First-principles data

When MgCuP (space group Pnma) (biaxial ε_∥ = +2%, (100) plane) is calculated with DFT (LDA), the energy relative to the unstrained cell is 8.203 meV/atom and the mean in-plane stress, positive in tension is 4.553 GPa.

When MoSTe (space group P63mc) is calculated with vdW-DF, the calculated smallest direct gap is 1.194 eV.

When In2PAs (space group P3m1) is calculated with DFT-r2SCAN, the elastic constant C33 is 127.5 GPa, the elastic constant C44 is 25.84 GPa, the Poisson's ratio (Hill average) is 0.288, the Vickers hardness (empirical estimate) is 4.741 GPa, the longitudinal speed of sound in a polycrystal is 4.518 km/s and the transverse speed of sound in a polycrystal is 2.466 km/s.

We ran DFT-r2SCAN on ordered Zr0.25Ti0.75O2 (space group P-4m2) and found that its calculated band gap is 2.42 eV.

We ran HSE06@PBE on a sheet of Bi2Sb4Se6Te3 (-1.2% biaxial strain in its plane) and found that its electron affinity is 4.45 eV.

We ran DFT (LDA) on GeSi5C6 (space group P31m) (biaxial ε_∥ = -0.5%, (10-10) plane) and found that its mean electron effective mass is 0.34 m_e.

We ran DFT-PBE on Li3Ba4Co2P6 (space group Cmcm) and found that its volume is 23.8 Å³/atom.

When Ni9Al2Ge (space group P-3m1) is calculated with SevenNet-l3i5 (machine-learned potential), the volume is 11.3 Å³/atom.

When B2 NiMn (space group Pm-3m) is calculated with DFT-PBEsol, the formation energy is 0.05 eV/atom.

We ran DFT-r2SCAN on In2Al3BN6 (space group Cm) (remark: doubtful) and found that its hole mass (harmonic mean over directions) is 0.716 m_e.

When Hf2GeO6 (space group Immm) is calculated with DFT (LDA), the calculated smallest direct gap is 0.972 eV.

We ran DFT-r2SCAN on Cd2Mn2SeTe3 (space group P3m1) and found that its volume is 25.5 Å³/atom.